DFT results

Compound & Space group & System & Method & Remark & E$_{form}$ [eV/atom] \\
\hline
HfZrO4 & Pc & - & PBEsol & doubtful: it includes the strain energy of another functional's geometry & -3.62 \\
rhombohedral ordered MgS$_{0.5}$Te$_{0.5}$ & R3m & - & PBEsol & - & -1.06 \\
rhombohedral ordered MoTe$_{0.5}$S$_{0.5}$Se & R3m & (1,1) superlattice & PBE+D3(BJ) & - & -0.62 \\
Cd4TeSSe2 & P3m1 & 2 + 2 superlattice & PBE+D3(BJ) & - & -0.51 \\
hexagonal ordered TaMo$_{0.5}$W$_{0.5}$N$_2$ & P-6m2 & (2,2) superlattice & PBEsol & - & -0.86 \\
BaAgAs & P63/mmc & - & PBE+rVV10L & - & -0.81 \\
PbSb$_2$Te$_4$ & - & 2D slab & rev-vdW-DF2 & - & -0.15 \\
Ta2NbVC2 & P3m1 & 2 + 2 superlattice & SevenNet-0 (machine-learned potential) & - & -0.54 \\
monoclinic CoCuGe$_2$Ni & Pm & (4,4) superlattice & r2SCAN & - & -0.12 \\
tetragonal Al$_2$LaO$_6$Sb & P4/mmm & (1,1) superlattice & PBEsol+D3(BJ) & - & -2.81 \\
tetragonal N$_2$NbZr & P4/mmm & - & PET-OMAD-S (machine-learned potential) & - & -1.56 \\
cubic H$_7$Hf$_4$O & P-43m & - & SevenNet-l3i5 (machine-learned potential) & - & -0.73 \\
tetragonal CoNiSi$_4$ & P4/mmm & - & PBE & - & -0.45 \\
V3Mn3SnPb & P3m1 & 2 + 2 superlattice & PBEsol & - & 0.12 \\
hexagonal AgCuF$_4$Li$_2$ & P-6m2 & (1,1) superlattice & PBE & doubtful: it includes the strain energy of another functional's geometry & -1.86 \\
cubic CaIr$_4$Zr & F-43m & (1,1) superlattice & PBE & doubtful: it includes the strain energy of another functional's geometry & -0.53 \\